Simulation summary

## cubic Mo (Im-3m, cubic), Cu_Mo + O_i defect complex, 108-site supercell, 1.96 Å apart, sharing no host neighbours, O beside 5 Mo
RPBE on rescaled r2SCAN geometries results
remark: not checked against measurements; the interaction reaches far, so further shells and periodic images may matter
binding energy Eb (positive values indicate an attractive interaction): 0.873 eV

## Cu (Fm-3m), Zn-Cl pair (Zn on Cu's site and Cl on Cu's site), 108-site supercell
DFT (r2SCAN) results
remark: this method missed its lab check on indium's pairs in Cu and Ag
binding energy (most stable structure identified, positive for attraction and negative for repulsion): 0.007 eV

## orthorhombic NiSi (Pnma, orthorhombic), As_Si–C_Ni pair with C off-center, MnP type structure, 96-site supercell, 3.09 Å apart, on lattice sites 2.39 Å apart, sharing no host neighbours, C beside 4 Si and 1 Ni
DFT (r2SCAN) results
remark: not checked against measurements; may include binding to the vacancy beside C; the interaction reaches far, so further shells and periodic images may matter
binding energy Eb (positive values indicate an attractive interaction): 0.263 eV

## Ru (P63/mmc), Si-F pair (Si on Ru's site and F off-centre on a vacant Ru site), 96-site supercell, 3.23 Å apart, on lattice sites 2.65 Å apart, sharing no host neighbours, F beside 3 Ru
PBEsol on rescaled r2SCAN geometries results
remark: the same calculation in r2SCAN missed its lab check on indium's pairs in Cu and Ag; may include binding to the vacancy beside F; the interaction reaches far, so further shells and periodic images may matter
binding energy Eb (positive values indicate an attractive interaction): 0.342 eV

## one lead atom on an unsupported 1T-phase HfSe2 monolayer with one selenium vacancy on the upper side
rev-vdW-DF2 on r2SCAN+rVV10 geometries results
remark: the same calculation in r2SCAN+rVV10 missed its lab check
Eb at the lowest-energy site, relative to the free atom (positive = bound): 2.98 eV
most favorable site energy, adatom on the perfect sheet as reference: -0.79 eV

## cubic Al (Fm-3m, cubic), Ti_Al + H_i defect complex, 108-site supercell, 1.79 Å apart, sharing 4 host neighbours, H beside 5 Al
RPBE on rescaled r2SCAN geometries results
remark: not checked against measurements
binding energy Eb (positive values indicate an attractive interaction): 0.290 eV

## single P atom interacting with a perfect free-standing monolayer of 1H-MoS2
rev-vdW-DF2 on r2SCAN+rVV10 geometries results
remark: barely checked against measurements; a lower state that displaces an atom of the sheet isn't counted
binding energy Eb at the lowest-energy site (with respect to the isolated atom, positive for binding): 0.95 eV

## single Cs atom on free-standing monolayer 1H-WSe2 with a V_WSe3 vacancy complex (one W and three neighbouring Se, cut from the upper face)
rev-vdW-DF2 on r2SCAN+rVV10 geometries results
remark: the same calculation in r2SCAN+rVV10 missed its lab check
Eb at the lowest-energy site, relative to the free atom (positive = bound): 2.57 eV
most favorable site energy, adatom on the perfect sheet as reference: -1.45 eV

## tetragonal Al2Cu (I4/mcm, tetragonal), Mn_Cu + N_i defect complex, θ phase structure, 96-site supercell
RPBE on rescaled r2SCAN geometries results
remark: not checked against measurements; the functionals find different magnetic states; may not be converged with the k-mesh
binding energy (most stable structure identified, positive for attraction and negative for repulsion): 0.040 eV

## single Cd atom on freestanding 1T-SnS2 monolayer with two S vacancies at nearest sites on opposite faces
r2SCAN+rVV10 results
remark: this method missed its lab check
Eb at the lowest-energy site, relative to the free atom (positive = bound): 0.79 eV
ETS − E_free atom for penetration through the sheet: -0.04 eV
energy at the most stable site relative to bulk Cd: 0.54 eV
formation energy of the pass-through transition state, referenced to bulk Cd: 1.29 eV
most favorable site energy, adatom on the perfect sheet as reference: -0.52 eV
ΔETS for passing through the sheet (ref. adatom on pristine sheet): 0.23 eV

## one H atom on free-standing pristine monolayer 1H-MoS2
rev-vdW-DF2 on r2SCAN+rVV10 geometries results
remark: barely checked against measurements
binding energy Eb at the lowest-energy site (with respect to the isolated atom, positive for binding): 0.78 eV
energy relative to ½ H2, at its deepest site: 1.64 eV

## one F atom on free-standing graphene with a four-atom hole (one C and its three neighbours) whose 6 rim atoms each carry one H
RPBE-D3(0) on r2SCAN+rVV10 geometries results
remark: barely checked against measurements
binding energy Eb at the lowest-energy site (with respect to the isolated atom, positive for binding): 3.12 eV
energy relative to ½ F2, at its deepest site: -2.15 eV
lowest-energy-site energy relative to adsorption on the pristine layer: -1.59 eV

## one cesium atom on an unsupported 1T-phase HfSe2 monolayer with one selenium vacancy on the upper side
rev-vdW-DF2 on r2SCAN+rVV10 geometries results
remark: the same calculation in r2SCAN+rVV10 missed its lab check
Eb at the lowest-energy site, relative to the free atom (positive = bound): 2.52 eV
most favorable site energy, adatom on the perfect sheet as reference: 0.18 eV

## cubic AlRu (Pm-3m, cubic), Ti_Al + H_i defect complex, CsCl type structure, 108-site supercell, 3.47 Å apart, sharing 1 host neighbour, H beside 2 Ru and 2 Al
DFT (r2SCAN) results
remark: not checked against measurements
binding energy Eb (positive values indicate an attractive interaction): 0.003 eV

## one Pb adatom on free-standing monolayer h-BN with a four-atom hole (one N and its three neighbours) whose 6 rim atoms each carry one H
r2SCAN+rVV10 results
remark: this method missed its lab check
Eb at the lowest-energy site, relative to the free atom (positive = bound): 0.67 eV
ETS − E_free atom for penetration through the sheet: 1.30 eV
energy at the most stable site relative to bulk Pb: 2.43 eV
formation energy of the pass-through transition state, referenced to bulk Pb: 4.40 eV
most favorable site energy, adatom on the perfect sheet as reference: -0.14 eV
ΔETS for passing through the sheet (ref. adatom on pristine sheet): 1.83 eV

## atomic fluorine (one atom) on a free-standing pristine two-layer sheet of hexagonal SiO2
r2SCAN+rVV10 results
remark: barely checked against measurements
binding energy Eb at the lowest-energy site (with respect to the isolated atom, positive for binding): 1.03 eV
energy relative to ½ F2, at its deepest site: -0.18 eV

## cubic AlNi (Pm-3m, cubic), Mn_Al–O_Ni pair with O off-center, CsCl type structure, 108-site supercell, 3.24 Å apart, on lattice sites 2.48 Å apart, sharing 1 host neighbour, O beside 4 Al and 1 Ni
RPBE on rescaled r2SCAN geometries results
remark: not checked against measurements; may include binding to the vacancy beside O
binding energy Eb (positive values indicate an attractive interaction): 0.001 eV

## lone rhenium atom on a free-standing one-layer 1H-WSe2 membrane with a top-side Se vacancy dimer
r2SCAN+rVV10 results
remark: this method missed its lab check
Eb at the lowest-energy site, relative to the free atom (positive = bound): 5.17 eV
ETS − E_free atom for penetration through the sheet: -3.55 eV
energy at the most stable site relative to bulk Re: 2.79 eV
formation energy of the pass-through transition state, referenced to bulk Re: 4.41 eV
most favorable site energy, adatom on the perfect sheet as reference: -4.34 eV
ΔETS for passing through the sheet (ref. adatom on pristine sheet): -2.73 eV

## Ir (Fm-3m), Mn-C pair (Mn on Ir's site and interstitial C), 108-site supercell, 3.37 Å apart, sharing 3 host neighbours, C beside 6 Ir
DFT (r2SCAN) results
remark: not checked against measurements
binding energy Eb (positive values indicate an attractive interaction): 0.171 eV

## one Se atom on free-standing graphene with a single C vacancy whose 3 rim atoms are replaced by N
RPBE-D3(0) on r2SCAN+rVV10 geometries results
remark: barely checked against measurements
binding energy Eb at the lowest-energy site (with respect to the isolated atom, positive for binding): 1.49 eV

## cubic Co (Fm-3m, cubic), N-O interstitial pair, 108-site supercell, 4.30 Å apart, sharing no host neighbours, N beside 6 Co, O beside 6 Co
PBEsol on rescaled r2SCAN geometries results
remark: not checked against measurements
binding energy Eb (positive values indicate an attractive interaction): -0.048 eV

## Re adatom on free-standing single-layer 1H-MoS2 containing three empty S columns about one ring
r2SCAN+rVV10 results
remark: this method missed its lab check; a lower state that displaces an atom of the sheet isn't counted
Eb at the lowest-energy site, relative to the free atom (positive = bound): 6.59 eV
energy at the most stable site relative to bulk Re: 1.37 eV
most favorable site energy, adatom on the perfect sheet as reference: -4.90 eV